Computed values

GGA-PBEsol gives N diffusion along the Σ5 (310)[001] symmetric tilt grain boundary in bcc Mo (remark: the same calculation in r2SCAN missed its lab check) a segregation energy relative to the most stable site in bulk Mo (negative = favourable) of -1.89 eV.
r²SCAN predicts that an O atom (bonded to 2 In and 1 Ga; 3.67 Å from the defect) at interstitial H (charge +1; as a hydroxyl; nearest metals Ga at 2.5 Å, In at 2.7 Å, Ga at 2.9 Å, Ga at 3.2 Å and In at 3.2 Å) in amorphous oxide of In and Ga in the atomic ratio 3:1 (remark: such values missed their lab check; a learned potential made the glass) has a ¹⁷O quadrupolar coupling constant C_Q of 2.81 MHz and an EFG asymmetry parameter η of 0.82.
LDA predicts that (Ca, Si)-codoped w-GaN with Ca on 4.17% and Si on 4.17% of cation sites (stress-free, single Ga₄₄Ca₂Si₂N₄₈ special quasirandom structure, collective polarization reversal through the hexagonal-BN-like intermediate) (remark: the same calculation in r2SCAN+rVV10 missed its lab check; real films switch at far lower fields) has a forward intrinsic coercive field (maximum-slope estimate from the switching path) of 42.6 MV/cm and a homogeneous-switching coercive field from the path's steepest slope, backward of 42.7 MV/cm.
r²SCAN-D4//PBE0-D3(BJ) predicts that the gas-phase reaction [Al(OEt)3]2 → 2 Al(OEt)3 (remark: not checked against measurements) has a ΔH_diss(298 K) of 281.2 kJ/mol.
r²SCAN+rVV10//rev-vdW-DF2 gives SiCl2SiCl3 adsorbed on Mo/Si-terminated tetragonal MoSi2(110) (remark: the same calculation in rev-vdW-DF2 missed its lab check) a formation energy referenced to gas-phase HCl, SiH₄ and H₂ of -6.34 eV.
ωB97M-V//PBE0-D3(BJ) gives the gas-phase reaction MoO(NMe2)4 → Mo(O)H(NMe2)3 + MeN=CH2 (remark: not checked against measurements) a ΔH(298 K) of reaction of 89.5 kJ/mol, a reaction Gibbs free energy at 298 K and 1 bar of 36 kJ/mol, a reaction Gibbs free energy at 500 K and 1 bar of 0.0 kJ/mol and a reaction Gibbs free energy at 700 K and 1 bar of -36 kJ/mol.
r²SCAN predicts that an In atom (bonded to 6 O at 2.10 to 2.44 Å) in InGaZnO₄ quenched into the amorphous state at 3 K ps⁻¹ (pristine structure from quench run 4) (remark: such values missed their lab check, which had only other elements; a learned potential made the glass) has a ¹¹⁵In NQCC (C_Q) of 330 MHz and an EFG asymmetry parameter η of 0.08.
r²SCAN+rVV10 predicts that a neutral N atom on Si's site in H-covered 4H-SiC(0001) (0.98 nm² cell) (remark: this method missed its lab check; the dopant has lost some of that site's bonds) has a segregation energy from the fifth atomic layer to the top atomic layer, with that site's H gone to the gas as ½ H2 (negative if favourable) of -1.85 eV.
harmonic transition-state theory on r²SCAN+rVV10//rev-vdW-DF2 predicts that *Al(CH₃)ClF → *Al(CH₃)F + *Cl on Al₃Ti(110) (Al-terminated) (remark: the same calculation in rev-vdW-DF2 missed its lab check on barriers) has a log10(k_f/s⁻¹) at 200 °C of 10.0, a log10(k_f/s⁻¹) at 300 °C of 10.5, a log10(k_f/s⁻¹) at 400 °C of 10.8, a log10 of the reverse rate constant in s⁻¹ at 300 °C, per site at unit coverages of 12.3 and a log10 γ at 300 °C, γ = reaction probability per gas-surface collision of 0.0.
PW6B95-D3(BJ)//ωB97X-D3(BJ) predicts that gaseous WOCl2 (remark: the singlet is spin-contaminated, so the true gap may be twice this; strong spin-orbit coupling is left out) has a singlet–triplet gap (E_S − E_T) of 9.0 kJ/mol.
HSE06-D3(BJ)//r²SCAN+rVV10 predicts that the etch reaction ScF3(s) + CO(g) → ScF3(CO)(g) of ScF₃ (bulk) (Pm-3m) (remark: only r2SCAN+rVV10 has a lab check's verdict) has a net reaction energy per atom removed of 3.11 eV.
r²SCAN predicts that Al_Hf in the Pt(111)/a-HfO₂/Pt(111) stack (in amorphous HfO₂, 3.1 Å from the outermost electrode layer at interface 1, site with 6 O nearest neighbours, areal density 9.9×10¹³ cm⁻²) (remark: one site in one model; not checked against measurements) has a formation enthalpy at the electrode's Fermi energy, relative to fcc Al and hcp Hf metals of 2.28 eV.
r²SCAN ΔSCF predicts that a Ga atom (neighbours O at 1.84, 1.90, 1.90, 2.03 and 2.06 Å; nearest metal In at 3.00 Å) in amorphous In-Ga-Zn oxide (In:Ga:Zn = 5:1:3) (defect-free, quenched sample 3) (remark: not checked against measurements; a learned potential made the glass) has a Ga 2p XPS binding energy shift vs. the mean over Ga atoms in the defect-free film of 0.21 eV.
GGA-PBEsol gives SrTiO₃ perovskite (1 Ti_Sr + 1 Sr vacancy per 4 f.u.) (lowest-energy configuration found, zero stress, space group P1, pseudocubic axes a ≤ b ≤ c, single-domain response at 0 K and constant strain) (remark: the same calculation in r2SCAN+rVV10 missed its lab check; omits the quantum motion that keeps real SrTiO3 non-polar) a dielectric constant along b between fields of ±1 MV/cm of 32.2, an induced dipole moment per unit volume along b at 1 MV/cm (dielectrically stiffer sense) of 2.72 μC cm⁻², an energy storage density at 1 MV/cm along b, in the stiffer direction of 1.35 J/cm³, an induced polarisation along the b axis at 1 MV/cm (softer polarity) of 2.80 μC cm⁻² and an energy storage density at 1 MV/cm along b, in the softer direction of 1.41 J/cm³.
r²SCAN gives a Ga atom (bonded to 4 O; 3.25 Å from the defect) at interstitial H (charge -1; as H on metal; nearest metals In at 1.7 Å, Zn at 2.8 Å, In at 3.1 Å, Ga at 3.2 Å and Ga at 3.2 Å) in amorphous 3:2:1 indium-gallium-zinc oxide (remark: not checked against measurements; a learned potential made the glass; usually not the lowest form at this charge; without the cell's charged background, about 0.2 eV higher per unit of positive charge; with the core hole its sign may differ) a Ga 1s binding energy shift without final-state effects, relative to the Ga average in the defect-free film of -0.36 eV and an initial-state chemical shift of the Ga 1s XPS binding energy from the same atom's defect-free value of -0.20 eV.
RPBE//rev-vdW-DF2 gives the reaction CH2NH* → CHNH* + H* on Si-terminated C54-TiSi2(111) (remark: not checked against measurements) a reaction energy for separately adsorbed reactants and products of 0.18 eV.